Calculated properties

RPBE ΔSCF on r²SCAN+rVV10 geometries run on Ir(111), with a quarter layer of O in fcc hollows (2×2), surface Ir atom (bonded to O and 9 Ir, and to Cl of the adsorbate; 1.1 Å below the adsorbate-free surface's top heavy atom) beside intact adsorbed MoOCl4, coverage 0.98 per nm² (remark: its lab check passed, but had no case like this; at best metastable, as a reacted form is lower) finished: binding energy of the Ir 4f7/2 photoemission line (zero at the Fermi level, calibrated using one measured line) = 60.94 eV, Ir 4f7/2 binding energy shift relative to the substrate peak = 0.13 eV